First-principles data

| Formula | Theory | Remark | Result |
|---|---|---|---|
| melt-quenched amorphous Si–As–Te–Se (8 at.% Si, 16 at.% As, 59.3 at.% Te and 16.7 at.% Se) | a learned potential | - | density 5.012 g/cm³; number density 29.28 atoms/nm³; mean coordination 2.476 |
| melt-quenched amorphous Si-Y-Mg-Ti-O-N (cation ratio Si:Y:Mg:Ti = 44:28:20:8, N/(N+O) = 0.17) | a learned potential | - | density 3.579 g/cm³; number density 78.02 atoms/nm³; mean coordination of the cations 4.994 |
| melt-quenched amorphous Hf-Mg-Zr-Si-O-N (cation ratio Hf:Mg:Zr:Si = 62:17:15:6, N/(N+O) = 0.11) | r2SCAN+rVV10 | a learned potential made the glass | density 7.649 g/cm³; Young's modulus 135 GPa; mean coordination of the cations 5.80; mean bond length 2.081 Å; formation energy -3.32 eV/atom |
| melt-quenched amorphous hafnium lutetium oxide (Lu/(Hf+Lu) = 0.08) | r2SCAN+rVV10 | a learned potential made the glass | density 9.472 g/cm³; Young's modulus 146 GPa; mean coordination of the cations 6.40; mean bond length 2.117 Å; formation energy -3.73 eV/atom |
| melt-quenched amorphous As–Te–Se (35 at.% As, 27.3 at.% Te and 37.7 at.% Se) | a learned potential | - | density 4.754 g/cm³; number density 31.52 atoms/nm³; mean coordination 2.396 |
| melt-quenched amorphous Sb–Se (11 at.% Sb and 89 at.% Se) | r2SCAN+rVV10 | a learned potential made the glass | density 4.496 g/cm³; Young's modulus 13.6 GPa; mean coordination 2.16; mean bond length 2.456 Å; formation energy 0.0314 eV/atom |
| melt-quenched amorphous ZrLaSiYO$_{x}$ (Zr:La:Si:Y = 39:22:20:19) | r2SCAN+rVV10 | a learned potential made the glass | density 5.139 g/cm³; Young's modulus 106 GPa; mean coordination of the cations 6.19; mean bond length 2.211 Å; formation energy -3.61 eV/atom |
| melt-quenched amorphous hafnium titanium oxide (Ti/(Hf+Ti) = 0.35) | r2SCAN+rVV10 | a learned potential made the glass | density 7.754 g/cm³; Young's modulus 147 GPa; mean coordination of the cations 6.27; mean bond length 2.058 Å; formation energy -3.58 eV/atom |
| amorphous Si72Ca28 oxynitride with 17% N | r2SCAN+rVV10 | a learned potential made the glass | density 2.655 g/cm³; Young's modulus 79.0 GPa; mean coordination of the cations 4.57; mean bond length 1.940 Å; formation energy -2.74 eV/atom |
| melt-quenched amorphous Ge–Se–S (32 at.% Ge, 47 at.% Se and 21 at.% S) | r2SCAN+rVV10 | a learned potential made the glass | density 3.687 g/cm³; Young's modulus 15.2 GPa; mean coordination 2.64; mean bond length 2.332 Å; formation energy -0.221 eV/atom |
| a-Fe–Ni–B (64 at.% Fe, 10 at.% Ni and 26 at.% B) | r2SCAN | a learned potential made the glass | density 7.359 g/cm³; mean coordination 12.1; mean bond length 2.429 Å; formation energy -0.0183 eV/atom |
| melt-quenched amorphous YSiO$_{x}$ (Y:Si = 60:40) | r2SCAN+rVV10 | a learned potential made the glass | density 4.246 g/cm³; Young's modulus 99.8 GPa; mean coordination of the cations 5.53; mean bond length 2.118 Å; formation energy -3.53 eV/atom |
| a-Co–Hf–Ni (66 at.% Co, 20 at.% Hf and 14 at.% Ni) | r2SCAN | a learned potential made the glass | density 10.78 g/cm³; mean coordination 12.4; mean bond length 2.628 Å; formation energy -0.0929 eV/atom |
| melt-quenched amorphous Ge–Sb–Se (7 at.% Ge, 22 at.% Sb and 71 at.% Se) | r2SCAN+rVV10 | a learned potential made the glass | density 4.801 g/cm³; Young's modulus 17.3 GPa; mean coordination 2.42; mean bond length 2.529 Å; formation energy -0.118 eV/atom |
| a-Ti–W–B (62 at.% Ti, 18 at.% W and 20 at.% B) | r2SCAN | a learned potential made the glass | density 7.357 g/cm³; mean coordination 11.9; mean bond length 2.744 Å; formation energy -0.0944 eV/atom |
| melt-quenched amorphous NbWTeO$_{x}$ (Nb:W:Te = 28:22:50) | r2SCAN+rVV10 | a learned potential made the glass | density 5.517 g/cm³; Young's modulus 49.0 GPa; mean coordination of the cations 4.77; mean bond length 1.932 Å; formation energy -1.90 eV/atom |
| melt-quenched amorphous AlSrTiSiO$_{x}$ (Al:Sr:Ti:Si = 55:31:8:6) | a learned potential | - | density 3.391 g/cm³; number density 70.30 atoms/nm³; mean coordination of the cations 5.037 |
| melt-quenched amorphous LaSrZrHfO$_{x}$ (La:Sr:Zr:Hf = 40:35:17:8) | r2SCAN+rVV10 | a learned potential made the glass | density 5.691 g/cm³; Young's modulus 75.6 GPa; mean coordination of the cations 6.15; mean bond length 2.404 Å; formation energy -3.50 eV/atom |
| amorphous Ta68Zr17Hf15 oxide | r2SCAN+rVV10 | a learned potential made the glass | density 7.553 g/cm³; Young's modulus 108 GPa; mean coordination of the cations 6.00; mean bond length 2.022 Å; formation energy -3.22 eV/atom |
| melt-quenched amorphous HfScO$_{x}$ (Hf:Sc = 69:31) | r2SCAN+rVV10 | a learned potential made the glass | density 7.825 g/cm³; Young's modulus 134 GPa; mean coordination of the cations 6.21; mean bond length 2.103 Å; formation energy -3.74 eV/atom |
| melt-quenched amorphous Ga–Ge–As–Te–Se (6 at.% Ga, 10 at.% Ge, 6 at.% As, 8.6 at.% Te and 69.4 at.% Se) | a learned potential | - | density 4.336 g/cm³; number density 31.96 atoms/nm³; mean coordination 2.41 |
| a-Fe–Nb–Ta–Si (55 at.% Fe, 20 at.% Nb, 13 at.% Ta and 12 at.% Si) | r2SCAN | a learned potential made the glass | density 9.104 g/cm³; mean coordination 12.5; mean bond length 2.709 Å; formation energy 0.0144 eV/atom |
| melt-quenched amorphous ZrHfLaO$_{x}$ (Zr:Hf:La = 52:25:23) | r2SCAN+rVV10 | a learned potential made the glass | density 6.606 g/cm³; Young's modulus 127 GPa; mean coordination of the cations 6.62; mean bond length 2.226 Å; formation energy -3.72 eV/atom |
| melt-quenched amorphous Ni–Ti–N (68 at.% Ni, 6 at.% Ti and 26 at.% N) | r2SCAN | a learned potential made the glass | density 7.480 g/cm³; mean coordination 10.2; mean bond length 2.402 Å; formation energy -0.0389 eV/atom |
| melt-quenched amorphous AlBSiYO$_{x}$ (Al:B:Si:Y = 37:33:22:8) | r2SCAN+rVV10 | a learned potential made the glass | density 2.715 g/cm³; Young's modulus 76.6 GPa; mean coordination of the cations 4.04; mean bond length 1.723 Å; formation energy -2.98 eV/atom |
| melt-quenched amorphous Sn-Zn-In-O (cation ratio Sn:Zn:In = 41:34:25) | r2SCAN+rVV10 | a learned potential made the glass | density 6.509 g/cm³; Young's modulus 111 GPa; mean coordination of the cations 5.39; mean bond length 2.075 Å; formation energy -1.72 eV/atom |
| a-Co–B–P (72 at.% Co, 12 at.% B and 16 at.% P) | r2SCAN | a learned potential made the glass | density 7.898 g/cm³; mean coordination 11.7; mean bond length 2.419 Å; formation energy -0.101 eV/atom |
| a-Co–Y–W (80 at.% Co, 13 at.% Y and 7 at.% W) | r2SCAN | a learned potential made the glass | density 8.788 g/cm³; mean coordination 12.2; mean bond length 2.663 Å; formation energy 0.0989 eV/atom |
| amorphous Ga23La22Te55 oxide | r2SCAN+rVV10 | a learned potential made the glass | density 5.531 g/cm³; Young's modulus 51.7 GPa; mean coordination of the cations 4.83; mean bond length 2.131 Å; formation energy -1.87 eV/atom |
| melt-quenched amorphous Ge–Te–S (8 at.% Ge, 27 at.% Te and 65 at.% S) | r2SCAN+rVV10 | a learned potential made the glass | density 3.437 g/cm³; Young's modulus 13.6 GPa; mean coordination 2.22; mean bond length 2.326 Å; formation energy 0.0337 eV/atom |
| melt-quenched amorphous hafnium magnesium oxide (Mg/(Hf+Mg) = 0.15) | r2SCAN+rVV10 | a learned potential made the glass | density 8.961 g/cm³; Young's modulus 152 GPa; mean coordination of the cations 6.18; mean bond length 2.093 Å; formation energy -3.65 eV/atom |
| amorphous Hf59Zr23Mg10Ti8 oxide | r2SCAN+rVV10 | a learned potential made the glass | density 7.622 g/cm³; Young's modulus 143 GPa; mean coordination of the cations 6.19; mean bond length 2.092 Å; formation energy -3.62 eV/atom |